Computed values

| Formula | Case | Method | Remark | Stable charge with the Fermi level at the VBM of Si0.75Ge0.25 [e] | Stable charge with the Fermi level at the CBM of Si0.75Ge0.25 [e] |
|---|---|---|---|---|---|
| SiO₂/Si₀.₇₅Ge₀.₂₅(001) strained to Si | Si dangling bond (backed by two Si and one Ge, a model of the Pb1 centre) with added S near the interface, depth in Si₀.₇₅Ge₀.₂₅ = 1.0 Å, relative to interface 1 | TASK | one site in one model; shallow levels aren't counted; a lower structure may be missing; the passivant also bonds to other atoms; its rebonding leaves an atom further out short of a bond; its depth differs with its charge | 0.00 | -1 |
| interstitial H near the interface of pseudomorphic Si on Si0.75Ge0.25(001) | 2.7 Å deep in Si₀.₇₅Ge₀.₂₅ from interface 1, bonded to 2 Si in the +1 charge state and to 1 Si in the -1 state | HISS | one site in one model; shallow levels aren't counted | 1 | -1 |
| V_Ge near the interface of HfO₂ over SiO₂ on Si₀.₇₅Ge₀.₂₅(001) biaxially strained to Si | interface 4 (SiO₂ at the lower (001) face of Si₀.₇₅Ge₀.₂₅), 4.5 Å into Si₀.₇₅Ge₀.₂₅, bonded to 1 Ge + 3 Si | TASK | one site in one model; shallow levels aren't counted; a nearby site is lower; a lower state of another sort isn't counted | 0.00 | -2 |